| compound | symmetry | system | method | result |
|---|---|---|---|---|
| Sr2RhGa | R3m, #160 | Sn_Ga center, sublattice concentration 1/7 | HSE12s | density of states within about 0.4 eV of the Fermi level 0.657 states/eV per atom |
| V3B2 | P4/mbm, #127 | La_V center (12-fold site), sublattice concentration 1/18 | GGA-PBEsol | density of states within about 0.4 eV of the Fermi level 0.409 states/eV per atom |
| Rh4CuAl3 | Pmmm, #47 | Cu_Rh^0 center (next to 4 Al and 4 Cu), periodic cell with 32 atoms | HSE06 | density of states within about 0.4 eV of the Fermi level 0.232 states/eV per atom |
| Mg2Rh3Ge2 | R-3m | - | HSE06 | density of states within about 0.4 eV of the Fermi level 0.343 states/eV per atom |
| Ba5La3S8 | R-3m, #166 | Cs_Ba center (site 2 of 3), sublattice concentration 1/10 | r2SCAN+SOC | density of states within about 0.4 eV of the Fermi level 0.313 states/eV per atom |
| Sc3HfC2S2 | P3m1, #156 | Se_S center (next to 3 Hf and 3 Sc), sublattice concentration 1/8 | GGA-PBEsol | density of states within about 0.4 eV of the Fermi level 0.263 states/eV per atom |
| Ba3Pt4Sn4 | I-43m | Sb substituting for Sn, 25% Sb | HISS | density of states within about 0.4 eV of the Fermi level 0.413 states/eV per atom |
| Mg3PdGa | Pmmn | - | HSE06 | density of states within about 0.4 eV of the Fermi level 0.309 states/eV per atom |
| Pt4PdCu4 | I4/mmm, #139 | H_i^0 center, periodic cell with 27 atoms | r2SCAN+D3(BJ)-ATM+SOC | density of states within about 0.4 eV of the Fermi level 0.637 states/eV per atom |
| CoPd6Zn | P4/mmm, #123 | Pd_Co^0 center, periodic cell with 32 atoms | GGA-PBEsol | density of states within about 0.4 eV of the Fermi level 1.104 states/eV per atom; spin polarisation near the Fermi level -27.55 %; net spin moment of the cell 9.561 μB; largest spin moment on one atom 2.094 μB |
| TaMoSe4 | Pmma | S substituting for Se (next to 2 Mo and 1 Ta), 1 in 16 | BEEF-vdW | density of states within about 0.4 eV of the Fermi level 0.561 states/eV per atom |
| Ta3NbCo12 | P-6m2, #187 | Co_Ta^0 center (site 2 of 2), periodic cell with 48 atoms | GGA-PBEsol | density of states within about 0.4 eV of the Fermi level 1.172 states/eV per atom; spin polarisation near the Fermi level 2.20 %; largest spin moment on one atom 1.179 μB |
| Y2PdCuAl4 | Amm2, #38 | - | LDA | density of states within about 0.4 eV of the Fermi level 0.362 states/eV per atom |
| Hf8Si | I4/mmm | Ti substituting for Hf (next to 10 Hf and 2 Si), 1 in 24 | r²SCAN | density of states within about 0.4 eV of the Fermi level 0.955 states/eV per atom |
| Fe2Co | I4/mmm, #139 | - | r²SCAN | density of states within about 0.4 eV of the Fermi level 0.374 states/eV per atom; spin polarisation near the Fermi level -31.29 %; largest spin moment on one atom 2.950 μB |
| CaNi5 | P6/mmm, #191 | H_i^0 center, periodic cell with 36 atoms | r²SCAN | density of states within about 0.4 eV of the Fermi level 0.982 states/eV per atom; spin polarisation near the Fermi level -62.52 %; net spin moment of the cell 14.58 μB; largest spin moment on one atom 0.611 μB |